DFT results

* cesium peroxide (Immm), ε_biax = +2% in the (100) plane, all other strains zero: PBEsol lowest optical phonon frequency at Γ (imaginary shown as negative) 66.50 1/cm, mean clamped-ion dielectric constant 3.214, directionally averaged long-wavelength refractive index 1.793
* GeSi₂O₆ (C2), +2% strain along the [001] axis, no transverse cell relaxation: rigid-ion Morse (force field) lowest optical phonon frequency at Γ (imaginary shown as negative) 134.9 1/cm
* Al3AsSb2 (P3m1), +3% biaxial strain in the (11-20) plane: LDA lowest optical phonon frequency at Γ (imaginary shown as negative) 50.38 1/cm
* hafnium silicon selenide (P4/nmm), ε_biax = +2% in the (001) plane, all other strains zero: r²SCAN lowest optical phonon frequency at Γ (imaginary shown as negative) 84.06 1/cm
* Ag₄Ga₇Al (Amm2): PET-OMat-S (machine-learned potential) lowest optical phonon frequency at Γ (imaginary shown as negative) 27.34 1/cm
* ferroelectric lithium tantalate (R3c), uniaxial [112̄0] strain of +0.75%: PBE lowest optical phonon frequency at Γ (imaginary shown as negative) 132.6 1/cm
* Cu₂SeTe (P6̄m2), uniaxial [0001] strain of +0.8%: PET-OMAD-S (machine-learned potential) lowest optical phonon frequency at Γ (imaginary shown as negative) 94.60 1/cm
* hexagonal silver(I) oxide (P3̄m1), +3% equibiaxial strain in (0001): PET-MAD-S 1.6 (machine-learned potential) lowest optical phonon frequency at Γ (imaginary shown as negative) 122.1 1/cm